Calculations on a two-dimensional crystal of Hf2TaSe6 (hafnium tantalum selenide) in C2/m, #12 (layer number N = 1) with HSE06+D3(BJ) (remark: doubtful) yield a workfunction of 5.0 eV.
With r2SCAN+rVV10, we obtain for Fe6AlGe in P-6m2 an electronic density of states near the Fermi level (within about 0.4 eV) of 0.572 states/eV per atom, a degree of spin polarisation around EF of -36.02 % and a largest atomic spin magnetic moment of 2.643 μB.
Calculations on Hf2PtSe4S2 in Cm, #8 with HSE06+D3 yield a computed VBM–CBM gap of 1.5 eV.
Calculations on Zn substituting for Pd in CaPd2Au4 in I4/mmm (1 in 8) with DFT-HSE06 yield an electronic density of states near the Fermi level (within about 0.4 eV) of 0.233 states/eV per atom.
With DFT (LDA), we obtain for Mg15CdRh8 in Imm2 an electronic density of states near the Fermi level (within about 0.4 eV) of 0.418 states/eV per atom.
Calculations on a two-dimensional crystal of ZrTe3 (zirconium telluride) in P2_1/m, #11 (layer number N = 1) with SCAN+rVV10 yield a computed VBM–CBM gap of 0.0 eV. In the lab, bulk ZrTe3 (monoclinic, P21/m) shows a band gap of 0 eV (a metal, no gap).
Calculations on ZrGeO4 in P4/nbm, #125 with DFT-HSE06 (remark: doubtful: the cell and its end members may not have kept one structure) yield a ΔH_mix relative to GeO2 (Pbcn) and ZrO2 (Pbcn) of -8.254 meV per atom.
With DFT-r2SCAN, we obtain for the point defect Cu_Si in orthorhombic BeSiN2 in Pna2_1, #33 (1 out of 8) a net spin magnetic moment per cell of 3 μB and a largest atomic spin magnetic moment of 0.852 μB.
With r2SCAN+D3(BJ)-ATM, we obtain for Ba2Sc2O5 (barium scandium oxide) in Cm, #8 a computed largest energy gap near the Fermi level of 3.216 eV and a computed ε(lowest unoccupied) − ε(highest occupied) of 3.216 eV.
Calculations on Y5NiSe4 in I4/m with DFT-r2SCAN yield an electronic density of states near the Fermi level (within about 0.4 eV) of 0.606 states/eV per atom.
Calculations on the point defect Hf_Zr (site 1 of 2) in Zr3Ir2NiZn2Ga in Cm, #8 (1 out of 9) with TPSS (remark: doubtful: it includes the strain energy of another functional's geometry) yield a ΔE_sub of 0.0 eV.
Calculations on the point defect Sn_Sb (site 2 of 2) in GeSbF5 in P1, #1 (1 out of 4) with r2SCAN+D3(BJ) yield a net spin magnetic moment per cell of 0.999 μB and a largest atomic spin magnetic moment of 0.469 μB.